HSE06-D3(BJ)//r²SCAN+rVV10 run on β-Si3N4(0001) with respective NH2 and NH surface densities of 6.0 and 6.0 nm⁻², reaction N-Zr(C5H5)(NH2)(NMe2)* + NH3 → N-Zr(C5H5)(NH2)2* + HNMe2 (co-reactant's ligand exchange; following N-H* + ZrCp(NMe2)3 → N-Zr(C5H5)(NMe2)2* + HNMe2 and then N-Zr(C5H5)(NMe2)2* + NH3 → N-Zr(C5H5)(NH2)(NMe2)* + HNMe2; the grafted Zr is bonded to one NH of the surface), simulation cell of area 1.50 nm² finished: lowest unoccupied level of the slab (after the step, with any gaseous product gone, relative to vacuum) = -0.83 eV